Simulation summary

Within ωB97M-V//ωB97X-D3(BJ), the fragmentation of gas-phase CF3CH=CHF into neutral CHFCHCF2 and the atomic fluorine anion upon electron capture (parent molecule: (E)-1,3,3,3-tetrafluoropropene) (remark: not checked against measurements) is found to have a thermochemical threshold E_th(0 K) of 1.63 eV.

Within B2GP-PLYP-D3(BJ)//ωB97X-D3(BJ), the gas-phase dissociative electron attachment e⁻ + InMe(SiH3) → In(SiH3)⁻ + CH3 (remark: not checked against measurements) is found to have a thermochemical threshold E_th(0 K) of 0.50 eV.

the gas-phase dissociative ionization e⁻ + MgCl(OEt) → MgCl + OEt⁺ (rearranged) + 2 e⁻ was studied in PBE0-D3(BJ)//ωB97X-D3(BJ) (remark: not checked against measurements), where its thermochemical threshold E_th(0 K) equals 10.12 eV.

Within PBE0-D3(BJ)//ωB97X-D3(BJ), the gas-phase dissociative ionization e⁻ + HMe-amd → CH3NCCH3 + NHMe⁺ (rearranged) + 2 e⁻ (parent molecule: N,N'-dimethylacetamidine) is found to have a thermochemical threshold E_th(0 K) of 9.92 eV.